Calculated properties

We ran DFT (PBEsol) on Ru9Ir (P-6m2) and found that its DOS within ~0.2 eV of E$_{F}$ is 0.798 states/eV per atom.

We ran HSE12s on Ti$_{3}$Sn (Pm$\bar{3}$m) (biaxially strained by +1.6% in the (001) plane) and found that its mean atomic volume is 18 Å^3/atom.